1. α-cristobalite SiO2(101) surface with a single-silanol density of 4.9 nm⁻², reaction O-SiMe2(NMe2)* + H → O-SiMe(NMe2)* + CH4 (ligand's removal by a hydrogen atom; following O-H* + SiMe2(NMe2)2 → O-SiMe2(NMe2)* + HNMe2; the grafted Si is bonded to one O of the surface), lateral cell area of 1.63 nm²: transition-state theory on ωB97M-V//r²SCAN+rVV10 (remark: not checked against measurements) log10(rate/s⁻¹) per free site from the gas at 1 Torr, 100 °C -14.4, log10(rate/s⁻¹) per free site from the gas at 1 Torr, 200 °C -10.2, log10(rate/s⁻¹) per free site from the gas at 1 Torr, 300 °C -7.5, log10(rate/s⁻¹) per free site from the gas at 1 Torr, 400 °C -5.6
2. (110) face of silicon capped with chlorine atoms, reaction SiH3(g) + Cl* → SiH3Cl(g) (abstraction by a radical) at a surface Si atom, lateral cell area of 1.25 nm²: transition-state theory on HSE06-D3(BJ)//r²SCAN+rVV10 with a CCSD(T) cluster correction (remark: r2SCAN+rVV10 missed its lab check on barriers; a barrierless path may exist; includes the strain of a crowded layer) log10(rate/s⁻¹) per free site from the gas at 1 Torr, 400 °C 3.0, log10(rate/s⁻¹) per free site from the gas at 1 Torr, 600 °C 3.3, log10(rate/s⁻¹) per free site from the gas at 1 Torr, 800 °C 3.6, log10(rate/s⁻¹) per free site from the gas at 1 Torr, 1000 °C 3.8